Simulation summary

DFT-r2SCAN run on orthorhombic Y4Pd3Si (Pmm2), (001)-oriented surface, Y termination above Pd, Pd, Y, Y and Pd finished: WF = 2.99 eV
DFT-r2SCAN run on D022 titanium trialuminide, (001)-oriented surface, TiAl termination above 2 Al finished: WF = 4.27 eV